Simulation summary

Ca₄GeTe₅ in I4/mmm, tetragonal
functional: r2SCAN
electron band mass: 0.15 m_0

CdBa₂SeO₆ in Fm3̄m, cubic
functional: HSE06
electron band mass: 0.24 m_0

SiSTe in P2₁/c, monoclinic
functional: BEEF-vdW
electron band mass: 0.67 m_0

YLi₂SbTe₂Se₂ in P2/m, monoclinic
functional: r2SCAN
remark: doubtful
electron band mass: 0.32 m_0

TlNa₂KCl₄ in P2/m, monoclinic
functional: SCAN
electron band mass: 0.82 m_0

AlGaAu₂O₄ in P6̄m2, hexagonal
functional: TASK
electron band mass: 0.60 m_0

LaLuNb2O8 in I-4
functional: PBEsol
remark: doubtful
electron band mass: 3.49 m_0

Re2MoS5Se in Cm
functional: r2SCAN+D3(BJ)
electron band mass: 0.80 m_0